DFT results

Compound	Space group	Theory	Remark	Result
Pd<sub>3</sub>RhGe<sub>2</sub>	Pmc2<sub>1</sub>	r²SCAN	-	electrons per atom (filled shells, Ge 4p) 2.7; band centre from the Fermi level (filled shells, Ge 4p) -4.38 eV
Ru<sub>4</sub>MnVSi<sub>2</sub>	R-3m	r²SCAN	-	mean Bader charge (V) 1.25 e; mean Bader charge (Mn) 0.82 e; mean Bader charge (Ru) -0.74 e; mean Bader charge (Si) 0.44 e
PuPdSrS<sub>3</sub>	P2<sub>1</sub>/m	r²SCAN	-	volume 23.5 Å³ per atom
VO<sub>3</sub>	C2/m	r²SCAN+rVV10 shifted to the HSE06 gap	-	refractive index at 589 nm (along b) 2.08; refractive index at 589 nm (at 27° from a) 2.12; refractive index at 589 nm (at 31° from c) 2.17
C<sub>14</sub>H<sub>23</sub>NOSi	P-1	r²SCAN+rVV10	-	volume 8.4 Å³ per atom
MoCaSiO<sub>5</sub>	C2/c	r²SCAN+U	-	net magnetic moment 0.00 μB per atom
Ti<sub>4</sub>La<sub>3</sub>O<sub>12</sub>	Pnma	r²SCAN+U	-	electron density of states mass 3.4 m_e; effective density of conduction states at 300 K 1.6e+20 per cm³; distance to the next conduction band of its spin 0.00 eV; distance to the conduction bottom of the other spin 0.11 eV; hole mass 1.2 m_e; hole density of states mass 4.7 m_e
SnPd<sub>6</sub>Zr	P4/mmm	r²SCAN	metallic, and in good metals electrons carry most of the heat	bulk over shear modulus 2.38; longitudinal sound speed 4.97 km/s; transverse sound speed 2.58 km/s; mean sound speed 2.89 km/s; Debye temperature 341 K; minimum lattice thermal conductivity 0.89 W/(m K)
Ag<sub>3</sub>Li<sub>4</sub>KF<sub>12</sub>	Im-3	r²SCAN	-	mean interband ε2 from 800 to 2500 nm 0.05
Zr2Zn3Al	P63/mmc	r²SCAN	-	volume 16.8 Å³ per atom
C<sub>2</sub>H<sub>18</sub>MnN<sub>2</sub>O<sub>12</sub>S<sub>2</sub>	P-1	r²SCAN+U+rVV10	-	Curie Weiss temperature -0.27 K
TlSr2RuO6	C2/m	r²SCAN	-	hole mass (at 8° from the normal to the ab plane) 2.0 m_e; hole mass (along b) 2.2 m_e; hole mass (at 8° from a) 4.0 m_e